{"compound": "TiO₂ (anatase)", "system": "-0.5% biaxially strained (101) film, C2/m structure, axes as in the parent anatase cell", "method": "DFT-LDA", "remark": "not checked against measurements", "unit-cell dimension a [Å]": 3.753, "lattice parameter b [Å]": 3.724, "c [Å]": 9.434, "cell volume per formula unit [Å³]": 32.96, "greatest deviation of any interaxial angle from 90° [deg]": 0.5}
{"compound": "polar orthorhombic (Pca21) HfO2 with Yb on 6.25% of the cation sites and compensating vacancies on 1.56% of the O sites", "system": "stress-free, one quasi-random Hf30Yb2O63 cell", "method": "r²SCAN", "remark": "not checked against measurements", "a-axis length [Å]": 5.256, "lattice constant b [Å]": 5.042, "lattice parameter c [Å]": 5.084}
{"compound": "Nb4CuSi", "space_group": "P4/mcc", "method": "r²SCAN", "unit cell dimension a [Å]": 6.210, "c [Å]": 5.028}
{"compound": "scandium-doped wurtzite AlN (25% of cation sites)", "system": "(0001) film, -1% biaxial strain, one Al₃₆Sc₁₂N₄₈ SQS", "method": "r²SCAN", "remark": "not checked against measurements", "a-axis length [Å]": 3.191, "lattice parameter c [Å]": 5.059}
{"compound": "gadolinium-doped wurtzite GaN (33.3% of cation sites)", "system": "(0001) film, +1% biaxial strain, one Ga₃₂Gd₁₆N₄₈ SQS", "method": "GGA-PBEsol", "remark": "not checked against measurements", "a-axis length [Å]": 3.439, "lattice parameter c [Å]": 5.290}
{"compound": "Hf₀.₅Zr₀.₅O₂ (polar orthorhombic, Pca2_1) co-doped with Y on 3.12% and Ga on 3.12% of cation sites, with charge-compensating vacancies on 1.56% of the O sublattice", "system": "cell and ions relaxed to zero stress, single Hf₁₅Zr₁₅YGaO₆₃ SQS cell", "method": "r²SCAN+rVV10", "remark": "not checked against measurements", "a-axis length [Å]": 5.244, "lattice constant b [Å]": 5.046, "lattice parameter c [Å]": 5.076}
{"compound": "layered hexagonal (held flat) GaN with Y on 25% of the cation sites", "system": "stress-free, one quasi-random Ga36Y12N48 cell", "method": "GGA-PBEsol", "remark": "not checked against measurements", "a-axis length [Å]": 3.484, "lattice parameter c [Å]": 4.743}
{"compound": "polar orthorhombic (Pca21) HfO2 with Sc on 12.5% of the cation sites and compensating vacancies on 3.12% of the O sites", "system": "stress-free, one quasi-random Hf28Sc4O62 cell", "method": "r²SCAN+rVV10", "remark": "not checked against measurements", "a-axis length [Å]": 5.204, "lattice constant b [Å]": 5.030, "lattice parameter c [Å]": 5.055}
{"compound": "wurtzite GaN with Mg on 8.33% of the cation sites and Si on 8.33% of the cation sites", "system": "stress-free, one quasi-random Ga40Mg4Si4N48 cell", "method": "HSE", "remark": "not checked against measurements", "a-axis length [Å]": 3.177, "lattice parameter c [Å]": 5.162}
{"compound": "perovskite modification of KNbO₃", "system": "biaxially strained (001) film, ε = -2%, space group P4mm, pseudo-cubic frame with a ≤ b", "method": "GGA-PBEsol", "remark": "not checked against measurements", "unit-cell dimension a [Å]": 3.925, "lattice parameter b [Å]": 3.925, "c [Å]": 4.123, "cell volume per formula unit [Å³]": 63.50, "mean octahedron–anion–octahedron bond angle [deg]": 172.1}
{"compound": "hexagonal wurtzite GaN with 8.33% anion-site As doping", "system": "variable-cell relaxation to zero stress, Ga₄₈N₄₄As₄ supercell", "method": "r²SCAN", "remark": "not checked against measurements", "a-axis length [Å]": 3.250, "lattice parameter c [Å]": 5.293}
{"compound": "perovskite modification of SrZrO₃", "system": "biaxially strained (001) film, ε = -3%, space group P21/m, pseudo-cubic frame with a ≤ b", "method": "r²SCAN+rVV10", "remark": "not checked against measurements", "unit-cell dimension a [Å]": 3.977, "lattice parameter b [Å]": 3.977, "c [Å]": 4.205, "cell volume per formula unit [Å³]": 66.51, "mean octahedron–anion–octahedron bond angle [deg]": 154.9}